Computed values

## amorphous gallium zinc oxide with an atomic Ga:Zn ratio of 2:1, Ga atom (bonded to 4 O at 1.81 to 1.96 Å) (the higher in coupling of 2 such), no defects, quench #4
r2SCAN with semicore states results
remark: such values missed their lab check; a learned potential made the glass
quadrupole coupling C_Q of ⁷¹Ga: 28.0 MHz

## amorphous gallium zinc oxide with an atomic Ga:Zn ratio of 1:1, Ga atom (bonded to 4 O; 3.89 Å from the defect) at an O vacancy (charge 0; the missing O was bonded to 1 Ga and 3 Zn; nearest metals Zn at 1.6 Å, Zn at 1.6 Å, Zn at 1.9 Å, Ga at 2.2 Å and Ga at 3.2 Å)
HSE06 on r2SCAN geometries results
remark: such values missed their lab check; a learned potential made the glass
quadrupole coupling C_Q of ⁷¹Ga: 19.8 MHz

## amorphous indium gallium oxide with an atomic In:Ga ratio of 1:5, Ga atom (bonded to 5 O; 2.81 Å from the defect) at an O vacancy (charge +2; the missing O was bonded to 1 In and 2 Ga; nearest metals Ga at 2.2 Å, Ga at 2.4 Å, Ga at 2.8 Å, Ga at 2.8 Å and In at 2.9 Å)
LAK on r2SCAN geometries results
remark: such values missed their lab check; a learned potential made the glass
quadrupole coupling C_Q of ⁷¹Ga: 9.6 MHz

## amorphous Ga2O3, Ga atom (bonded to 4 O at 1.81 to 1.90 Å), defect-free, quenched sample 5
LAK on r2SCAN geometries results
remark: such values missed their lab check; a learned potential made the glass
quadrupole coupling C_Q of ⁷¹Ga: -24.9 MHz

## amorphous indium gallium oxide with an atomic In:Ga ratio of 2:1, Ga atom (bonded to 5 O; 3.56 Å from the defect) at an O vacancy holding one H (charge +1; as H on metal; the missing O was bonded to 2 In and 1 Ga; nearest metals In at 1.9 Å, Ga at 2.0 Å, In at 2.5 Å, In at 3.4 Å and In at 3.4 Å)
LAK on r2SCAN geometries results
remark: such values missed their lab check; a learned potential made the glass
quadrupole coupling C_Q of ⁷¹Ga: 13.9 MHz

## amorphous In-Ga-Zn-O (In:Ga:Zn = 1:4:1), Ga atom (bonded to 5 O; 3.50 Å from the defect) at an O vacancy holding one H (charge +1; as H on metal; the missing O was bonded to 1 In, 2 Ga and 1 Zn; nearest metals Ga at 1.8 Å, Zn at 2.1 Å, Ga at 2.3 Å, In at 2.4 Å and Ga at 3.5 Å)
HSE06 on r2SCAN geometries results
remark: such values missed their lab check; a learned potential made the glass
quadrupole coupling C_Q of ⁷¹Ga: 24.5 MHz

## amorphous In-Ga-Zn-O (In:Ga:Zn = 3:2:1), Ga atom (bonded to 4 O; 2.73 Å from the defect) at interstitial H (charge +1; as a hydroxyl; nearest metals Ga at 2.4 Å, In at 2.6 Å, Ga at 2.7 Å, Ga at 2.7 Å and In at 3.2 Å)
HSE06 on r2SCAN geometries results
remark: such values missed their lab check; a learned potential made the glass
quadrupole coupling C_Q of ⁷¹Ga: -28.2 MHz

## amorphous In-Ga-Zn-O (In:Ga:Zn = 1:1:2), Ga atom (bonded to 4 O at 1.82 to 1.85 Å), no defects, quench #8
r2SCAN with semicore states results
remark: such values missed their lab check; a learned potential made the glass
quadrupole coupling C_Q of ⁷¹Ga: -9.4 MHz

## amorphous In-Ga oxide (In:Ga = 1:2), Ga atom (bonded to 5 O; 3.49 Å from the defect) at an O vacancy holding one H (charge +1; as H on metal; the missing O was bonded to 3 Ga; nearest metals Ga at 1.6 Å, Ga at 2.8 Å, Ga at 2.9 Å, In at 3.1 Å and Ga at 3.5 Å)
HSE06 on r2SCAN geometries results
remark: such values missed their lab check; a learned potential made the glass
quadrupole coupling C_Q of ⁷¹Ga: 17.9 MHz

## amorphous In-Ga-Zn-O (In:Ga:Zn = 1:2:1), Ga atom (neighbours O at 1.84, 1.85 and 1.91 Å; H at 1.64 Å; nearest metal Zn at 2.71 Å; 1.64 Å from the defect) at an O vacancy holding one H (charge +1; as H on metal; the missing O was bonded to 2 In and 1 Ga; nearest metals Ga at 1.9 Å, In at 2.3 Å, In at 2.3 Å, Zn at 3.0 Å and In at 3.7 Å)
DFT (r2SCAN) results
remark: such values missed their lab check; a learned potential made the glass
quadrupole coupling C_Q of ⁷¹Ga: 15.8 MHz
field-gradient asymmetry η: 0.54

## amorphous indium gallium oxide with an atomic In:Ga ratio of 1:1, Ga atom (bonded to 4 O at 1.85 to 1.89 Å) (the lower in coupling of 2 such), no defects, quench #5
r2SCAN with semicore states results
remark: such values missed their lab check; a learned potential made the glass
quadrupole coupling C_Q of ⁷¹Ga: -10.6 MHz

## amorphous gallium zinc oxide with an atomic Ga:Zn ratio of 1:2, Ga atom (bonded to 4 O; to 5 O without the defect; 2.38 Å from the defect) at an O vacancy (charge 0; the missing O was bonded to 2 Ga and 1 Zn; nearest metals Zn at 1.5 Å, Ga at 1.9 Å, Ga at 2.4 Å, Ga at 2.9 Å and Zn at 3.2 Å)
HSE06 on r2SCAN geometries results
remark: such values missed their lab check; a learned potential made the glass; includes a lasting rearrangement of the glass
quadrupole coupling C_Q of ⁷¹Ga: 31.6 MHz

## amorphous In-Ga-Zn oxide (In:Ga:Zn = 1:3:6), Ga atom (bonded to 4 O; 2.75 Å from the defect) at interstitial H (charge -1; as H on metal; nearest metals Zn at 1.7 Å, Ga at 1.9 Å, Ga at 2.8 Å, In at 2.8 Å and Zn at 2.9 Å)
DFT (r2SCAN) results
remark: such values missed their lab check; a learned potential made the glass; usually not the lowest form at this charge
quadrupole coupling C_Q of ⁷¹Ga: 21.0 MHz
field-gradient asymmetry η: 0.21

## amorphous gallium zinc oxide with an atomic Ga:Zn ratio of 5:1, Ga atom (bonded to 4 O; 2.91 Å from the defect) at an O vacancy (charge +2; the missing O was bonded to 3 Ga; nearest metals Ga at 1.8 Å, Ga at 2.4 Å, Ga at 2.6 Å, Ga at 2.9 Å and Ga at 3.3 Å)
DFT (r2SCAN) results
remark: such values missed their lab check; a learned potential made the glass; includes a lasting rearrangement of the glass
quadrupole coupling C_Q of ⁷¹Ga: 25.4 MHz
field-gradient asymmetry η: 0.73

## amorphous In-Ga-Zn oxide (In:Ga:Zn = 2:3:1), Ga atom (bonded to 5 O; 2.43 Å from the defect) at interstitial H (charge -1; as a hydroxyl; nearest metals Ga at 2.3 Å, Ga at 2.4 Å, In at 2.7 Å, In at 2.8 Å and In at 3.0 Å)
HSE06 on r2SCAN geometries results
remark: such values missed their lab check; a learned potential made the glass; metals trap two of the electrons, and in HSE06 such forms are almost never as stable as charge +1; includes a lasting rearrangement of the glass
quadrupole coupling C_Q of ⁷¹Ga: -18.0 MHz

## amorphous In-Ga oxide (In:Ga = 3:1), Ga atom (bonded to 6 O; 2.93 Å from the defect) at interstitial H (charge -1; as H on metal; nearest metals In at 1.8 Å, In at 2.3 Å, Ga at 2.4 Å, Ga at 2.6 Å and Ga at 2.9 Å)
HSE06 on r2SCAN geometries results
remark: such values missed their lab check; a learned potential made the glass; it may ionize in a larger cell; usually not the lowest form at this charge; the sign means little, as η is near 1
quadrupole coupling C_Q of ⁷¹Ga: -14.5 MHz

## a-InGaZnO4 obtained at a quenching rate of 270 K ps⁻¹, Ga atom (bonded to 4 O; 2.97 Å from the defect) at interstitial H (charge -1; as a hydroxyl; nearest metals Zn at 2.3 Å, Zn at 2.4 Å, In at 3.0 Å, Ga at 3.0 Å and In at 3.0 Å)
LAK on r2SCAN geometries results
remark: such values missed their lab check; a learned potential made the glass; metals trap two of the electrons, and in HSE06 such forms are almost never as stable as charge +1
quadrupole coupling C_Q of ⁷¹Ga: 15.5 MHz

## amorphous In-Ga-Zn oxide (In:Ga:Zn = 1:3:2), Ga atom (with a share of the trapped electrons; neighbours O at 1.87, 1.94 and 1.98 Å; nearest metal In at 2.69 Å; 2.42 Å from the defect) at interstitial H (charge -1; as a hydroxyl; nearest metals Ga at 2.4 Å, Ga at 2.7 Å, Ga at 2.7 Å, Zn at 2.7 Å and Zn at 2.7 Å)
HSE06 on r2SCAN geometries results
remark: such values missed their lab check; a learned potential made the glass; metals trap two of the electrons, and in HSE06 such forms are almost never as stable as charge +1; includes a lasting rearrangement of the glass
quadrupole coupling C_Q of ⁷¹Ga: -31.5 MHz
field-gradient asymmetry η: 0.32

## amorphous In-Ga-Zn-O (In:Ga:Zn = 5:1:3), Ga atom (bonded to 4 O; 3.52 Å from the defect) at an O vacancy holding one H (charge -1; as H on metal; the missing O was bonded to 2 In and 2 Zn; nearest metals Zn at 1.7 Å, Zn at 2.0 Å, In at 2.3 Å, In at 2.4 Å and Ga at 3.5 Å)
HSE06 on r2SCAN geometries results
remark: such values missed their lab check; a learned potential made the glass; it may ionize in a larger cell; metals trap two of the electrons, and in HSE06 such forms are almost never as stable as charge +1
quadrupole coupling C_Q of ⁷¹Ga: 23.2 MHz

## amorphous In-Ga-Zn oxide (In:Ga:Zn = 4:1:1), Ga atom (bonded to 4 O; 3.28 Å from the defect) at interstitial H (charge -1; as a hydroxyl; nearest metals In at 2.6 Å, In at 2.7 Å, In at 2.8 Å, Zn at 3.2 Å and In at 3.2 Å)
HSE06 on r2SCAN geometries results
remark: such values missed their lab check; a learned potential made the glass; it may ionize in a larger cell; metals trap two of the electrons, and in HSE06 such forms are almost never as stable as charge +1
quadrupole coupling C_Q of ⁷¹Ga: -14.9 MHz